Simulation summary

When an N vacancy near the interface of SiO2 on Si3N4 (5.0 Å into the amorphous Si3N4 from interface 2, at a site bonded to 3 Si) is calculated with HISS (remark: one site in one model; a metastable level in HSE06; the same calculation in HSE06 missed its lab check), the Fermi level above the amorphous Si3N4 VBM at which charge states +1 and 0 have equal formation energy is 2.52 eV and the Fermi level above the amorphous Si3N4 VBM at which charge states 0 and -1 have equal formation energy is 1.44 eV.

When lone indium adatom on suspended monolayer 1H-MoS2 with one oxygen dopant replacing an S atom of the upper face (in its adsorbed configuration, reached from the upper face) is calculated with r2SCAN+rVV10, the In Bader charge is 0.82 e and the r_min(In–O) is 2.27 Å.

We ran PBEsol on HSE06 geometries on the Cr–C complex (Cr(i)–C(Si)) in diamond cubic silicon (Fd-3m) (charge 0, spin 2, about Cs symmetry, nucleus: Si with 1 C at 1.94 Å, 3 Si at 2.33 to 2.48 Å and 1 Cr at 2.56 Å, 2.56 Å from the atom with the most spin, mean of 2 alike) (remark: the isotropic part lacks core polarization) and found that its isotropic HFCC of ²⁹Si is 3.56 MHz and its ²⁹Si dipolar hyperfine coupling T (A∥ = a_iso + 2T) is -0.81 MHz.

When an In atom (neighbours O at 2.10, 2.11, 2.15, 2.20 and 2.27 Å; nearest metal Zn at 3.03 Å; 4.53 Å from the defect) at an O vacancy (charge +1; the missing O was bonded to 2 Ga and 1 Zn; nearest metals Ga at 1.7 Å, Zn at 1.9 Å, In at 2.8 Å, Ga at 2.8 Å and In at 3.4 Å) in amorphous InGaZnO4 is calculated with r2SCAN (remark: a learned potential made the glass; this form is never the stable one in HSE06), the Ns↑ − Ns↓ in the atom's PAW sphere is 0.004 electrons, the p-projected spin density integrated over the atomic PAW sphere is 0.002 electrons and the atomic d spin population ρd within the PAW radius is 0.001 electrons.